{"compound": "intermetallic Ag5CuSn2", "space_group": "Pmm2, #25", "system": "-1.5% uniaxial strain along [100]", "method": "PW91", "near-Fermi-level density of states (DOS, window half-width ≈ 0.2 eV) [states/eV per atom]": 0.282}
{"compound": "CaCdAsI", "space_group": "Pmm2, #25", "method": "GGA-PBEsol", "remark": "without LO-TO splitting", "highest Γ-point phonon frequency [1/cm]": 238}